Computed values

Formula	System	Method	Remark	Slope of the migration barrier with tensile biaxial strain in the (001) plane [meV/%]	Slope of the migration barrier with tensile strain under uniaxial stress along [100] (minimum over orientations) [meV/%]	Slope of the migration barrier with tensile strain under uniaxial stress along [100] (maximum over orientations) [meV/%]
wurtzite BeO	Mo diffusing interstitially, path: the lowest for long-range travel within one plane, charge +2	HSE	the supercell may bias an open shell's anisotropy; not checked against measurements	-61	-70	41
α-Al<sub>2</sub>O<sub>3</sub>	Pd diffusing interstitially, path: the lowest for long-range travel, charge +2	r²SCAN	a change of spin could lower the barrier; the supercell may bias an open shell's anisotropy; not checked against measurements	-32	-102	66